DFT results

Formula  Case  Method  Remark  Result
orthorhombic Pmc2₁ MgZnO2 with Zr at 1.3×10²¹ cm⁻³ on 6.25% of Mg sites  chemically ordered alloy, periodic neutral impurities, r2SCAN lattice of the undoped host, spin-orbit coupling neglected  r2SCAN  not checked against measurements  number of free electrons per dopant 2
orthorhombic Pmc2₁ MgZnO2 with Nb at 1.3×10²¹ cm⁻³ on 6.25% of Mg sites  chemically ordered alloy, periodic neutral impurities, r2SCAN lattice of the undoped host, spin-orbit coupling neglected  TASK on r2SCAN geometries  not checked against measurements; one dopant per cell can't show mixed charge states  number of free electrons per dopant 1
heavily doped GaSb (F-43m) with 3.12% substitution of Ga by Sn ([Sn] = 5.5×10²⁰ cm⁻³)  periodically repeated neutral impurity, at the pure host's r2SCAN+rVV10 lattice constants, SOC not included  LAK on r2SCAN geometries  not checked against measurements  number of free electrons per dopant 1
heavily doped CdTe (F-43m) with 3.12% substitution of Te by I ([I] = 4.5×10²⁰ cm⁻³)  periodically repeated neutral impurity, at the pure host's r2SCAN+rVV10 lattice constants, SOC not included  HSE06 on r2SCAN geometries  not checked against measurements  number of free electrons per dopant 1; theoretical band gap of the undoped host 1.543 eV
α-Ga2O3 (R-3c) doped with Ge on 1.56% of the Ga sites (6.5×10²⁰ cm⁻³)  periodically repeated neutral dopants, lattice constants fixed at the undoped r2SCAN values, no SOC  r2SCAN  not checked against measurements  number of free electrons per dopant 1
InN:Ge (P6₃mc) with [Ge] = 8.9×10²⁰ cm⁻³ (2.78% of In sites)  periodically repeated neutral dopants, lattice constants fixed at the undoped r2SCAN values, no SOC  TASK on r2SCAN geometries  not checked against measurements  number of free electrons per dopant 1
F-43m BAs with [S_As] = 1.1×10²¹ cm⁻³ (3.12% of As sites)  periodically repeated neutral dopants, lattice constants fixed at the undoped r2SCAN values, no SOC  HSE06 on r2SCAN geometries  not checked against measurements  number of free electrons per dopant 1; theoretical band gap of the undoped host 1.820 eV
orthorhombic Pmc2₁ MgZnO2 with Al at 1.3×10²¹ cm⁻³ on 6.25% of Mg sites  chemically ordered alloy, periodic neutral impurities, r2SCAN lattice of the undoped host, spin-orbit coupling neglected  r2SCAN  not checked against measurements  number of free electrons per dopant 1
InGaZnO4 (R3m) with W on 6.25% of the Zn sites (7.7×10²⁰ cm⁻³)  crystal with Ga and Zn in separate layers, periodic array of neutral dopants, at the undoped r2SCAN lattice, site symmetry 3m, no spin-orbit coupling  TASK on r2SCAN geometries  not checked against measurements; one dopant per cell can't show mixed charge states  number of free electrons per dopant 2